DFT results

SevenNet-0 (machine-learned potential) predicts that Sc3RhGaAl2SnGe (Pm) has a V/N of 18.6 Å3/atom.